Calculated properties

rhombohedral Y<sub>4</sub>Rh<sub>2</sub>Ir intermetallic [R-3m, no. 166] by DFT (r2SCAN) => density of states at the Fermi level 0.50 per eV per atom
niccolite (NiAs) by DFT (r2SCAN) => density of states at the Fermi level 0.46 per eV per atom
Y3Ag4Zn2 [C2/m] by DFT (r2SCAN) => density of states at the Fermi level 0.64 per eV per atom
orthorhombic NbV<sub>2</sub>Ga<sub>3</sub> intermetallic [Cmmm, no. 65] by DFT (r2SCAN) => density of states at the Fermi level 0.47 per eV per atom